VSnHfSe₆ (space group P3m1), keeping the VSnPtSe₆ lattice | rev-vdW-DF2 | near-Fermi-level density of states (DOS, window half-width ≈ 0.2 eV) 0.370 states/eV per atom | spin polarization near EF 68.48 % | maximum spin magnetic moment on a single atom 1.376 μ_B
ZrN (space group P6₃/mmc) | MS2 | near-Fermi-level density of states (DOS, window half-width ≈ 0.2 eV) 0.268 states/eV per atom
W₄MoCAs₄ (space group P3m1), -1.5% isotropic strain within the (112̄0) plane | LAK | near-Fermi-level density of states (DOS, window half-width ≈ 0.2 eV) 0.338 states/eV per atom
Cr₄AlSnC₂ (space group P6̄m2) | PBEsol | near-Fermi-level density of states (DOS, window half-width ≈ 0.2 eV) 0.940 states/eV per atom | spin polarization near EF -6.53 % | maximum spin magnetic moment on a single atom 0.501 μ_B
Mn3SnN (space group Pm-3m), on the lattice of Mn3GaN | SCAN | near-Fermi-level density of states (DOS, window half-width ≈ 0.2 eV) 1.044 states/eV per atom | spin polarization near EF -50.54 % | maximum spin magnetic moment on a single atom 2.977 μ_B; vs expt.: unstrained Mn3SnN (T1 tetragonal (c/a > 1)): ordered moment = 3.5 μB (for Mn, Mn(III) site, approximate, preliminary data, neutron diffraction)
HfN (space group P6₃/mmc), uniaxial strain ∥ [0001]: +3.6% | PW91 | near-Fermi-level density of states (DOS, window half-width ≈ 0.2 eV) 0.296 states/eV per atom
WSnS₃Se (space group P3m1), +2% isotropic strain within the (0001) plane | vdW-DF-cx | near-Fermi-level density of states (DOS, window half-width ≈ 0.2 eV) 0.255 states/eV per atom
CaMoS₂Cl (space group I4̄m2), +3% uniaxial deformation along [100], cell otherwise fixed | LDA | near-Fermi-level density of states (DOS, window half-width ≈ 0.2 eV) 0.615 states/eV per atom | uniaxial tensile stress (negative in compression) 2.655 GPa
Pt₃PdGe₂Si₂ (space group Pm), +0.75% isotropic strain within the (010) plane | revPBE | near-Fermi-level density of states (DOS, window half-width ≈ 0.2 eV) 0.268 states/eV per atom
A15 Nb₃Rh, +3% uniaxial deformation along [110], cell otherwise fixed | PBE | near-Fermi-level density of states (DOS, window half-width ≈ 0.2 eV) 0.778 states/eV per atom | elastic strain energy 12.92 meV atom⁻¹ | uniaxial tensile stress (negative in compression) 8.555 GPa
HfZrTaSe6, sheet, -0.75% biaxial strain in its plane | PBE | near-Fermi-level density of states (DOS, window half-width ≈ 0.2 eV) 0.303 states/eV per atom
ordered Hf₀.₅Zr₀.₅Se₁.₅Te₀.₅ (space group P3m1), -0.5% isotropic strain within the (0001) plane | r²SCAN+D3(BJ) | near-Fermi-level density of states (DOS, window half-width ≈ 0.2 eV) 0.146 states/eV per atom